With hybrid DFT (HSE06), we obtain for Li2HfTiRh2Pb2 (P-4m2) a median optical transition energy of 3.538 eV and an energy of mixing ΔE_mix (reference states: LiHfRhPb and LiTiRhPb, both in space group F-43m) of 3.062 meV atom⁻¹. Calculations on A15 Ta3Au (Pm-3n) with optB86b-vdW yield a D(E) averaged from about 0.4 eV below to about 0.4 eV above EF of 1.125 states/eV per atom. Calculations on alpha-molybdenum diboride with WC yield a D(E) averaged from about 0.4 eV below to about 0.4 eV above EF of 0.500 states/eV per atom. With hybrid DFT (HSE06), we obtain for titanium incorporated on the yttrium sublattice (Ti_Y) in double perovskite Ba2YSbO6 (Fm-3m) (1 in 4) an energy of substitution of 2.13 eV.